PBEsol+D3(BJ) gives a (110) slab of thortveitite-type Ca2As2O7 (16.6 Å thick film) (remark: doubtful: the cells may differ in a second way, such as a distortion that only some of them made, so their differences needn't come from the stated change) an electron affinity (EA) of 2.75 eV.
HSE06 predicts that a neutral missing In atom (v_In) (site 1 of 3) in In3AlAs2Sb2 [P1, #1] (32-atom host supercell) (remark: doubtful) has a net spin magnetic moment per cell of 0.499 Bohr magnetons and a largest local magnetic moment (spin contribution) of 0.147 Bohr magnetons.
In experiments on Cu3Sn (phase not stated), the band gap is 0 eV (a metal, no gap). HSE06 gives Cu3Sn [P6_3/mmc, #194] a calculated electronic band gap of 0.00 eV.
MACE-MPA-0 (machine-learned potential) gives a neutral Mg antisite on the Zn site (Mg_Zn) (site 1 of 2) in Mg3Zn4O7 [C2/m, #12] (42-site supercell, all Δμ = 0 relative to the elemental phases) an E_form of -2.85 eV.
HSE06 gives Y2Zr2N3 [C2/m, #12] a DOS near EF (about ±0.2 eV) of 0.277 states/eV per atom.
PBEsol gives Ag substituting for Au (next to 2 In and 4 Sn) in Au4InSn5 [C2/m] (1 in 20) a cell parameter a of 8.507 Å, a cell length b of 15.64 Å, a c of 4.347 Å and a change in cell volume per atom of -0.064 %.
HSE06 gives Ca3FeN3 [Cmcm, #63] (remark: doubtful: it includes the strain energy of another functional's geometry) a formation energy per atom of -0.73 eV atom⁻¹.
HSE12s gives a (11-20) slab of La6Co2Pd [P-31m, #162] (3.5 Å thick film) a vacuum work function of 2.74 eV.
r²SCAN gives Sn substituting for Ge in GeSiO4 [I-4] (1 in 5) an energy of substitution of 0.99 eV.
vdW-DF-cx predicts that a neutral Mn antisite on the Pd site (Mn_Pd) in MnPdAl2 [P4/mmm, #123] (32-site supercell, all Δμ = 0 relative to the elemental phases) (remark: doubtful: it includes the strain energy of another functional's geometry) has an E_form of 1.75 eV.
r²SCAN predicts that LaAgMo2O8 [I-4, #82] (remark: doubtful) has an electron effective mass m* of 1.60 m0.
PET-MAD-S 1.6 (machine-learned potential) gives a Hg atom occupying an Al lattice site (Hg_Al) in SrAlGeH [P3m1, #156] (1-in-18 replacement) an energy of substitution of 0.80 eV.
LDA gives a Rh atom occupying a Mo lattice site (Rh_Mo) in 2H-MoSe2 (1-in-8 replacement) (remark: doubtful: the moment doesn't fit the electron count, so bands are partly filled on this k-mesh) a calculated energy gap between occupied and unoccupied states of 0.000 eV.
HSE12s gives a (100) slab of RuAl8 [I4/mmm, #139] (12.6 Å thick film) (remark: doubtful: it includes the strain energy of another functional's geometry) a γ_surf of 1.04 J m⁻².
HLE16 predicts that MnPbTeO6 [P312, #149] (remark: not the ground state) has a largest local magnetic moment (spin contribution) of 3.409 Bohr magnetons.
r²SCAN gives MgInBr3 [Pnma, #62] a calculated Eg^dir of 2.665 eV.
OFR2 predicts that a Li atom occupying a B lattice site (Li_B) (5-fold site) in MgB4 [Pnma, #62] (1-in-32 replacement) has a calculated largest energy gap near the Fermi level of 0.268 eV and a calculated energy gap between occupied and unoccupied states of 0.000 eV.
PET-OMat-S (machine-learned potential) gives a neutral missing C atom (v_C) (next to 2 Ta and 4 Ti) in Ti2TaNbC4 [Pmmm, #47] (32-site supercell, all Δμ = 0 relative to the elemental phases) an E_form of 0.51 eV.
r²SCAN predicts that Ga7P2As2Sb3 [P1, #1] has a cell parameter a of 4.108 Å, a cell length b of 5.766 Å and a c of 14.86 Å.
r²SCAN gives a Te atom occupying a Ga lattice site (Te_Ga) in zinc-blende GaN [F-43m, #216] (1-in-16 replacement) (remark: doubtful: the moment doesn't fit the electron count, so bands are partly filled on this k-mesh) a net spin magnetic moment per cell of 0.704 Bohr magnetons and a largest local magnetic moment (spin contribution) of 0.112 Bohr magnetons.
In the lab, bulk Ni3Al (Cu3Au type, Pm-3m) shows a band gap of 0 eV (a metal, no gap). HSE06 predicts that a (311) slab of γ′-Ni3Al (6.4 Å thick film) has a calculated electronic band gap of 0.00 eV.
PBEsol gives Mn2Co3Ge [P-3m1, #164] a K0 of 228 GPa.
r²SCAN predicts that a Mg atom occupying an Ag lattice site (Mg_Ag) in SrAg2Al5 [Immm, #71] (1-in-8 replacement) has a DOS near EF (about ±0.4 eV) of 0.284 states/eV per atom.
PBEsol gives Sr3Mg2Au4Ga2 [P-3m1, #164] a DOS near EF (about ±0.4 eV) of 0.523 states/eV per atom.
r²SCAN gives a Hg atom occupying a Ga lattice site (Hg_Ga) (site 1 of 3) in InGa3Al2N6 [P3m1, #156] (1-in-12 replacement) a calculated largest energy gap near the Fermi level of 1.310 eV and a calculated energy gap between occupied and unoccupied states of 0.000 eV.
PBEsol+DMFT predicts that TiCoGe [P31m, #157] has a long-time d-shell moment in the paramagnet (maximum over sites) of 0.313 Bohr magnetons and a maximum short-time (τ = 0) d-shell moment of 1.615 Bohr magnetons.
PET-MAD-S 1.6 (machine-learned potential) gives a (110) slab of TiNbMo2 [Fm-3m, #225] (6.7 Å thick film) a γ_surf of 2.55 J m⁻².
r²SCAN predicts that Cu2AgNi3O6 [C2/m, #12] has a DOS near EF (about ±0.4 eV) of 0.370 states/eV per atom, a DOS spin polarization near EF of 93.25 %, a largest local magnetic moment (spin contribution) of 1.102 Bohr magnetons and a ΔE_mix vs. R-3m CuNiO2 and R-3m AgNiO2 of 8.951 meV/atom.
r2SCAN-L predicts that a neutral missing Pt atom (v_Pt) in MgScPt [Pnma, #62] (24-site supercell, all Δμ = 0 relative to the elemental phases) (remark: doubtful: it includes the strain energy of another functional's geometry) has an E_form of 3.14 eV.
r²SCAN gives a (11-20) slab of B2PSb [R3m, #160] (5.2 Å thick film) an average nearest-neighbor distance ⟨dNN⟩ of 2.039 Å, a distance between the top and bottom atomic planes of the slab of 4.237 Å and a minimum distance between any two atoms of 1.885 Å.
HISS gives a Nb atom occupying a Ta lattice site (Nb_Ta) in TaPtSe3Te [Cm, #8] (doped with 16.7% niobium) a DOS near EF (about ±0.4 eV) of 0.388 states/eV per atom.
HSE06 predicts that AuGaSe2 [P4_2/m, #84] has a calculated electronic band gap of 3.37 eV.